| Crystal | Symmetry | Case | Theory | Result |
|---|---|---|---|---|
| BeCd<sub>3</sub>SeTe<sub>3</sub> | Amm2, No. 38 | - | DFT (PBEsol) | volume per atom 29 Å^3/atom |
| HfZrS3Te | P3m1 | - | MS-PBEl | DOS near E<sub>F</sub> (about ±0.2 eV) 0.220 states/eV per atom |
| laitakarite (Bi<sub>4</sub>Se<sub>3</sub>) | - | -1.2% [0001] uniaxial strain | rVV10 | E<sub>strained</sub> − E<sub>unstrained</sub> 0.419 meV/atom; uniaxial tensile stress (negative in compression) -0.355 GPa |
| TiTa<sub>2</sub> | P6<sub>3</sub>/mmc, No. 194 | - | HSE06 hybrid DFT | volume per atom 19 Å^3/atom |